Simulation summary

compound  symmetry  case  expt.  functional  remark  result
Sn2CGe  Pmn2_1  -  -  PET-OMAD-S (machine-learned potential)  -  lowest optical phonon at the zone centre (negative if imaginary) 48.57 cm⁻¹
rutile GeO2  P4_2/mnm  +1.12% [110]/[001] shear strain  -  rigid-ion Morse (force field)  -  energy relative to the unstrained cell 0.622 meV/atom; shear stress 1.892 GPa
Be2ScN2Cl  P-6m2  -  -  SevenNet-l3i5+D3(BJ) (machine-learned potential)  -  volume 10.1 Å³ per atom
GeS  -  sheet, +1% biaxial strain in its plane  -  GGA-PBE  -  ionization energy 5.13 eV
Sc2TaNbO8  P2  -  -  MACE-MPA-0 (machine-learned potential)  -  shear modulus (Hill average) 65.41 GPa; Young's modulus (Hill average) 173.0 GPa
SnSiO4  C2  -  -  MS2  -  calculated band gap 3.26 eV
ZrS2  -  two-dimensional (2D) nanosheet  -  HSEsol  -  ionization energy 7.06 eV
W3MoS7Se  P3m1  uniaxial ε_[1-100] = -1.5%, ε_⊥ = 0  -  GFN1-xTB (tight binding)  -  hole mass (harmonic mean over directions) 0.777 m_e; energy relative to the unstrained cell 2.390 meV/atom; uniaxial stress, positive in tension -2.992 GPa
Ba2ZnTeO6  Fm-3m  +2% (001) biaxial strain  -  GGA-PBEsol  -  volume 13.7 Å³ per atom
Pb2GeSn  P3m1  -  -  GGA-PBE  -  lattice constant a 4.120 Å; lattice constant c 9.464 Å; density 7.229 g/cm³; mean distance to the nearest neighbour 2.814 Å
SnGeBi4S8  C2/m  -  -  DFT-LDA  doubtful: it includes the strain energy of another functional's geometry  formation energy -0.40 eV per atom
Hf3ZrSe8  -  two-dimensional (2D) nanosheet, uniaxial ε = +1.5% along the shortest lattice translation  -  GGA-PBE  -  ionization energy 5.60 eV
Li2TaSbO6  R3  -  -  vdW-DF-cx  -  formation energy -2.25 eV per atom
In2Al2N3P  Pmm2  +0.75% (001) biaxial strain  -  r²SCAN  -  longest distance from N to its first shell of neighbours 2.195 Å; strain normal to the (001) plane -1.023 %
TeMoO6  P4/mbm  -  -  HSE06@PBE  -  calculated band gap 1.92 eV
TaReS2Se2  P-6m2  -  -  GGA-PBEsol  -  density of states within about 0.2 eV of the Fermi level 0.699 states/eV per atom
Li2ZnVO4  P-6m2  -  -  PET-OMat-S (machine-learned potential)  -  shear modulus (Hill average) 35.29 GPa; Young's modulus (Hill average) 95.75 GPa; elastic constant C11 156.3 GPa; elastic constant C12 130.5 GPa; elastic constant C13 61.86 GPa; elastic constant C33 184.1 GPa
MgCdZn4O6  Cm  -  -  MACE-MPA-0+D3(BJ) (machine-learned potential)  -  volume 12.8 Å³ per atom
h-BN  P6_3/mmc  +2.4% biaxial strain in (0001), no Poisson relaxation  unstrained BN (hexagonal (α-BN), P63/mmc): band gap 6.0 eV (approximate)  HSE06@PBE  -  calculated band gap 4.58 eV
Hg2BiI  R3m  -  -  r²SCAN  doubtful: it includes the strain energy of another functional's geometry  formation energy -0.11 eV per atom
W4FeNiB4  C2/m  +3% (100) biaxial strain  -  MACE-MPA-0 (machine-learned potential)  -  volume 10.8 Å³ per atom
wurtzite AlN  P63mc  +0.8% uniaxial strain along [0001]  unstrained AlN (wurtzite, P63mc): band gap 6.2 eV (298 K)  HSE  -  calculated smallest direct gap 5.358 eV
ZrSi2  Fddd  +1.5% (001) biaxial strain  -  GGA-PBEsol  -  density of states within about 0.2 eV of the Fermi level 0.341 states/eV per atom; energy relative to the unstrained cell 6.903 meV/atom; mean in-plane stress, positive in tension 4.299 GPa
Al6AsP2Sb3  Cm  under uniaxial strain of +1.6% in the [001] direction  -  rSCAN  -  calculated band gap 0.69 eV